| compound | symmetry | system | functional | remark | result | measured |
|---|---|---|---|---|---|---|
| gas-phase dissociative ionization e⁻ + InMe3(SMe2) → InMe2(SMe2) + CH3⁺ + 2 e⁻ | - | - | r²SCAN-D4//ωB97X-D3(BJ) | not checked against measurements | 0 K thermochemical limit for the reaction 12.66 eV | - |
| amorphous Si₃N₄ with surface densities of 4.3 NH₂ and 4.3 NH per nm² | - | reaction [C2H2O2]H* + RuO4 → [C2H2O2]ORuO2(OH)* at a full inhibitor layer of acetic acid (bound by AcOH + NH2* → C2H3O2* + NH3; 4.3 per nm²), less one molecule per cell,, 1.16 nm² surface unit cell | r²SCAN+rVV10 | one patch of a glass that a learned potential made; the slab has a lower form | transition-state H–O distance (reacting atoms) 1.09 Å; transition-state C–O distance (reacting atoms) 2.37 Å; transition-state C–H distance (reacting atoms) 1.53 Å | - |
| 2H-molybdenum disulfide | P6₃/mmc | point defect Tiᵢ, dopant-favourable growth limit, μ_Ti − μ_Ti(elemental) = -1.96 eV | r²SCAN+rVV10 with HSE06 band edges | not converged with the cell's size; a lower state may be missing; not checked against measurements | defect formation energy of the 0 charge state for E_F at the valence band edge 3.44 eV | - |
| diamond cubic silicon | - | nearest-neighbor As_Si–Ga_Si pair, lowest-energy configuration for each charge state | HSE06 | - | hydrostatic strain-induced shift in formation energy for charge state q = 0 at ΔV/V = -1.5% 49 meV; hydrostatic strain-induced shift in formation energy for charge state q = 0 at ΔV/V = +1.5% -49 meV; change in defect formation energy at -2% biaxial strain in the (001) plane, most favorable orientation, charge state 0 78 meV; change in defect formation energy at +2% biaxial strain in the (001) plane, most favorable orientation, charge state 0 -86 meV; strain-induced shift in formation energy for the lowest-energy defect orientation, uniaxial stress along [110], -1% strain, q = 0 18 meV; strain-induced shift in formation energy for the lowest-energy defect orientation, uniaxial stress along [110], +1% strain, q = 0 -20 meV | - |
| orthorhombic titanium disilicide (111) surface | Fddd | outer planes as cut: Ti/Si/Si/Si at depths of 0.0/0.3/1.3/1.5 Å, axes: 4.8 × 8.3 × 8.5 Å | rev-vdW-DF2 | not checked against measurements | work function Φ 3.61 eV | TiSi2 (Fddd): work function 4 eV |
| GaF₂(CO)⁺ formation from gas-phase GaF₃(CO) (e⁻ + GaF₃(CO) → GaF₂(CO)⁺ + F + 2e⁻) | - | - | B2GP-PLYP-D3(BJ)//ωB97X-D3(BJ) | not checked against measurements | 0 K thermochemical limit for the reaction 13.52 eV | - |
| amorphous InGaZnO₄ generated with a cooling rate of 270 K/ps | - | H atom (of a hydroxyl; nearest O at 0.984 and 1.71 Å; its O has Zn at 1.97 Å (which has 5 O), In at 2.13 Å (6 O)) at interstitial H (charge +1; as a hydroxyl; nearest metals Zn at 2.3 Å, In at 2.6 Å, Ga at 2.6 Å, Zn at 2.7 Å and In at 3.0 Å) | HSE06 on r²SCAN geometries | such values missed their lab check, which had only other elements; a learned potential made the glass | ²H C_Q 0.231 MHz; asymmetry parameter of the nuclear quadrupole interaction 0.05 | - |
| adsorbate-free Ir (111) facet | - | C atom (bonded to 2 H, O and C) of intact adsorbed EtOH, surface concentration Γ = 0.98 nm⁻² | RPBE ΔSCF on r²SCAN+rVV10 geometries | not checked against measurements | core-level C 1s binding-energy shift (relative to C bonded to 2 H, O and C in gaseous EtOH, after adding the adsorbate-free surface's work function) -0.92 eV | - |